compound, symmetry, case, theory, remark, result
tetragonal PdEuGe3(1 0 0) surface, #107, 4.4 Å thin film, HISS, -, density of states N(E) averaged over approximately EF ± 0.2 eV 0.238 states/eV per atom; spin polarization around the Fermi energy 29.67 %; maximum site-projected spin moment 7.000 μB
orthorhombic NiPt5GeSi2, #38, -, r2SCAN+rVV10, -, density of states N(E) averaged over approximately EF ± 0.2 eV 0.220 states/eV per atom
monoclinic Sn3TaS4Se4, #6, "sheet, N = 2 layers", N12, doubtful, density of states N(E) averaged over approximately EF ± 0.2 eV 0.238 states/eV per atom
hexagonal AlNbTi, #194, -, WC, -, density of states N(E) averaged over approximately EF ± 0.2 eV 0.461 states/eV per atom
Al5Cu2, -, "(101) film, approximately 8 Å thick, with Co on the outermost Cu sites", AM05, doubtful, density of states N(E) averaged over approximately EF ± 0.2 eV 0.594 states/eV per atom; maximum site-projected spin moment 0.894 μB
orthorhombic Ru5V3(1 0 0) surface, #55, 7.8 Å thin film, PBEsol, -, density of states N(E) averaged over approximately EF ± 0.2 eV 0.921 states/eV per atom
rhombohedral CuNiF6(11-20) surface, #148, 9.7 Å thin film, PBEsol, -, density of states N(E) averaged over approximately EF ± 0.2 eV 0.396 states/eV per atom; spin polarization around the Fermi energy -80.13 %; maximum site-projected spin moment 1.799 μB
tetragonal GaNi2Si(1 1 0) surface, #123, 7.9 Å thin film, HSE06, -, density of states N(E) averaged over approximately EF ± 0.2 eV 0.369 states/eV per atom
hexagonal Cu2V(10-10) surface, #191, 7.2 Å thin film, r2SCAN, -, density of states N(E) averaged over approximately EF ± 0.2 eV 0.928 states/eV per atom
Zr4Mg3, -, "(101) film, thickness ≈ 9 Å, indexed as {771} in the underlying cubic cell, Cd substituted for the outermost Mg", PBEsol, -, density of states N(E) averaged over approximately EF ± 0.2 eV 1.092 states/eV per atom
Cr4Fe, C2/m, "(010) surface, 8.0 Å film", PBEsol, -, density of states N(E) averaged over approximately EF ± 0.2 eV 1.209 states/eV per atom; spin polarization around the Fermi energy 10.01 %; maximum site-projected spin moment 2.013 μB
rhombohedral CuPt3(11-20) surface, #166, 8.2 Å thin film, optPBE-vdW, -, density of states N(E) averaged over approximately EF ± 0.2 eV 1.575 states/eV per atom